Q: What does PBE0-D3(BJ) give for the gas-phase reaction BiH2Et → BiH2 + Et?
A: The Bi-C bond length to the leaving ligand in the reactant is 2.263 Å, the summed Wiberg-Mayer bond order to the departing ligand is 0.95, the relaxed force constant (1/compliance constant) of the scissile bond is 171 N/m, the net Bader charge on the leaving group in the reactant is -0.26 e and the electronic bond dissociation energy without fragment relaxation is 237 kJ/mol.

Task: estimate the PBE0-D3(BJ) result for the gas-phase reaction BiH2Me → BiH2 + Me.
Answer: Bi-C bond length to the leaving ligand in the reactant 2.255 Å, summed Wiberg-Mayer bond order to the departing ligand 0.98, relaxed force constant (1/compliance constant) of the scissile bond 180 N/m, net Bader charge on the leaving group in the reactant -0.28 e and electronic bond dissociation energy without fragment relaxation 253 kJ/mol